Simulation summary

r2SCAN predicts that an O atom (bonded to 2 In and 1 Ga; 3.09 Å from the defect) at an O vacancy holding one H (charge +1; as H on metal; the missing O was bonded to 3 Ga; nearest metals Ga at 1.6 Å, Ga at 2.1 Å, Ga at 2.7 Å, Ga at 2.8 Å and In at 3.3 Å) in non-crystalline InGaZnO4 formed by cooling at 3 kelvin per picosecond (remark: such values missed their lab check; a learned potential made the glass; includes a lasting rearrangement of the glass) has a ¹⁷O quadrupolar coupling constant C_Q of -5.70 MHz and a ηQ of 0.47.